compound; space group; functional; remark; E_f [eV atom⁻¹]
Al6P4SbAs; #8; rVV10; doubtful: it includes the strain energy of another functional's geometry; -0.53
NiSrGe; #62; PBE; -; -0.52